Simulation summary

Formula	Space group	System	Theory	Remark	τ<sub>ideal</sub> (true shear stress, first peak) [GPa]	Engineering shear strain at peak shear stress [%]
Ge	Fd-3m	under a constant hydrostatic tension of 2 GPa, in shear on (111) along [11-2], other stresses relaxed, stress and strain counted from the hydrostatic state	RPBE	not checked against measurements	5.05	28